Simulation summary

We ran PBEsol on HSE06 geometries on interstitial H (charge -1; 2.1 Å into the 4H-SiC from the interface at the C face (000-1) of 4H-SiC; nearest its centre are H at 0.0 Å, C at 1.1 Å and C at 1.9 Å) in a stack of nitrided SiO2 on the polar faces of 4H-SiC (remark: atoms' shifts narrowly missed their lab check; one small model of the interface) and found that its initial-state C 1s binding-energy shift caused by the defect (one atom 3.3 Å from the defect's centre) is -0.30 eV, its initial-state N 1s binding-energy shift caused by the defect (one atom 3.3 Å from the defect's centre) is -0.39 eV, its initial-state Si 2p binding-energy shift caused by the defect (one atom 3.4 Å from the defect's centre) is -0.30 eV and its initial-state O 1s binding-energy shift caused by the defect (one atom 3.4 Å from the defect's centre) is -1.18 eV.